First-principles data

Compound, Symmetry, System, Functional, Remark, Result
AuGaSe2, P-4m2, on the lattice of AgGaSe2, SevenNet-l3i5 (machine-learned potential), without LO-TO splitting, highest-frequency Γ mode without LO–TO splitting 198 cm^-1
Pb5SSe3Te, I4mm, "ε = -2.25% along [001], all other strain components zero", r2SCAN meta-GGA, -, lowest ω_opt(Γ) (< 0 if imaginary) -60.82 cm^-1
As4Te4SeS, P2/m, -, rVV10, -, heat of formation -0.1 eV atom⁻¹
MgScGa2, P4/mmm, -, DFT (PBEsol), -, heat of formation -0.5 eV atom⁻¹
V3Cr2W7, Immm, -, r2SCAN meta-GGA, without LO-TO splitting, highest-frequency Γ mode without LO–TO splitting 326 cm^-1
CsAg2Cl3, Immm, -, GAM, -, polycrystalline shear wave velocity 1.340 km/s; θD from the mean sound velocity 143.0 K
CaMgAgY, F-43m, +3.6% uniaxial strain along [110], HSE06 hybrid DFT, without LO-TO splitting, highest-frequency Γ mode without LO–TO splitting 226 cm^-1
Hg2SeTe, I-42d, on the lattice of Cd2SeTe, r2SCAN meta-GGA, -, computed Eg 0.0 eV
Sc2CrN3, C2/m, -, DFT (PBEsol), -, heat of formation -1.5 eV atom⁻¹
ordered MoS1.25Se0.75, Pm, -, rVV10, -, computed Eg 0.0 eV
CsIF6, R-3m, -, revTPSS, -, computed Eg 4.0 eV
Fe2Pd7, Fmmm, -, HSE06 hybrid DFT, -, volume per atom 15 Å³/atom
WCo8, I4/mmm, -, DFT (PBEsol), -, volume per atom 11 Å³/atom
Fr2RbK3H6, Cm, -, r2SCAN meta-GGA, -, computed smallest valence-to-conduction band gap at the same k-point 2.759 eV
Mg2W3O8, P63mc, -, DFT (PBEsol), "doubtful: the cells may differ in a second way, such as a distortion that only some of them made, so their differences needn't come from the stated change", volume per atom 11 Å³/atom
Ga2S2Te, I41md, -, PET-OMAD-S (machine-learned potential), -, "elastic stiffness constant C44 22.24 GPa; ν (Hill average) 0.212; speed of sound (longitudinal, polycrystalline) 3.538 km/s; polycrystalline shear wave velocity 2.138 km/s; θD from the mean sound velocity 240.3 K"
Ta3Sn, Pm-3n, -1.5% uniaxial deformation along [111], DFT (PBEsol), without LO-TO splitting, highest-frequency Γ mode without LO–TO splitting 191 cm^-1
RuSn, Pm-3m, -, r2SCAN meta-GGA, "doubtful: differences from other cells or methods may come from unequal k-meshes, smearings or other settings", average linear CTE at 300 K 10.13 10⁻⁶/K; Gruneisen gamma at 300 K 2.408
LiCuIn2Te4, I-42m, -, GW (G₀W₀@HSE06), -, computed Eg 1.3 eV
Sc6Au4AlIn, I4/mmm, -, DFT (PBEsol), without LO-TO splitting, highest-frequency Γ mode without LO–TO splitting 281 cm^-1
Nb2IrPt5, I4/mmm, -2% uniaxial deformation along [100], HSE06 hybrid DFT, -, computed Eg 0.0 eV
W2V2SSe7, P3m1, -, HSE06 hybrid DFT, doubtful: it includes the strain energy of another functional's geometry, heat of formation -0.8 eV atom⁻¹
Hf3N4, R-3m, -, WC, -, lowest ω_opt(Γ) (< 0 if imaginary) 66.90 cm^-1
ScAl4N5, I4/m, -, PET-MAD-S 1.6 (machine-learned potential), -, volume per atom 9 Å³/atom